NbMoSe3Te (space group Pmn21)
functional: HSE06+D3(BJ)
remark: doubtful: it includes the strain energy of another functional's geometry
ΔE$_{f}$: -0.69 eV/atom

CdHgZn$_{2}$S$_{4}$ (space group I$\bar{4}$), neutral Cd vacancy (V$_{\mathrm{Cd}}$), 32-site supercell
functional: AK13
remark: doubtful: the moment doesn't fit the electron count, so bands are partly filled on this k-mesh
total magnetic moment per cell: 1.543 μB
maximum site-projected spin moment: 0.204 μB

La2CoAlO6 (space group R-3), (11-20) surface, 5.4 Å film
functional: DFT (r2SCAN)
specific surface energy: 1.36 J m⁻²

MnCo5Ga4 (space group P4/mmm), (101) surface, 11.1 Å film
functional: r2SCAN+rVV10
remark: doubtful: the run may have ended in a false, metastable or unconverged electronic or spin state
mean density of states in a window of roughly ±0.2 eV centred on E$_{F}$: 0.488 states/eV per atom
spin polarization near E$_{F}$: 13.90 %

VPt$_{4}$Pd$_{2}$ (space group C2/m), neutral vanadium-on-Pt antisite (next to 3 Pd, 8 Pt and 1 V), 28-atom cell, chemical potentials of the pure elements
functional: SG4
remark: doubtful: it includes the strain energy of another functional's geometry
defect formation energy: -1.07 eV

CsLaTe$_{2}$ (space group R3m), (11$\bar{2}$0) slab, slab thickness = 11.7 Å
functional: hybrid DFT (HSE06)
ionization potential: 4.49 eV

Sb$_{2}$Se$_{3}$ (space group C2/m)
functional: r2SCAN+D3(BJ)
G$_{VRH}$: 22.00 GPa
modulus of elasticity (Hill average): 54.65 GPa
Poisson's ratio (Hill): 0.242

TaCu5 (space group P4/mmm), (110) surface, 7.7 Å film
functional: hybrid DFT (HSE06)
vacuum work function: 4.39 eV

ScRhIn$_{5}$ (space group P4/mmm), Nb-for-Sc substitution (Nb$_{\mathrm{Sc}}$), 1 out of 4
functional: AM05
mean density of states in a window of roughly ±0.4 eV centred on E$_{F}$: 0.408 states/eV per atom

Pd6Ag5Bi (space group Cmmm)
functional: optB88-vdW
mean density of states in a window of roughly ±0.4 eV centred on E$_{F}$: 0.335 states/eV per atom

V$_{2}$FePt$_{6}$ (space group P$\bar{6}$2m), neutral Pt-on-vanadium antisite (Pt$_{\mathrm{V}}$), 27-atom cell, chemical potentials of the pure elements
functional: SevenNet-l3i5 (machine-learned potential)
remark: not the ground state
defect formation energy: 1.40 eV

Pt$_{5}$Cu (space group Cmmm), neutral Cu vacancy (V$_{\mathrm{Cu}}$), 36-atom supercell, Pt-rich conditions
functional: MACE-MPA-0 (machine-learned potential)
defect formation energy: 0.83 eV

Mg$_{6}$ZnIn$_{2}$ (space group P$\bar{6}$2m), (10$\bar{1}$0) slab, slab thickness = 14.0 Å
functional: r2SCAN+rVV10
mean density of states in a window of roughly ±0.2 eV centred on E$_{F}$: 0.401 states/eV per atom

MgHfAs$_{2}$ (space group R$\bar{3}$m), (11$\bar{2}$0) slab, slab thickness = 7.6 Å
functional: r2SCAN+D3(BJ)
electron affinity (EA): 4.09 eV

CaIr$_{4}$Si$_{2}$ (space group P4$_{2}$/mnm), neutral Ir vacancy (V$_{\mathrm{Ir}}$), 28-site supercell
functional: hybrid DFT (HSE06)
mean density of states in a window of roughly ±0.4 eV centred on E$_{F}$: 0.377 states/eV per atom

CuTiGe (space group Pnma), (010) surface, 9.5 Å film
functional: vdW-DF3-opt2
vacuum work function: 4.63 eV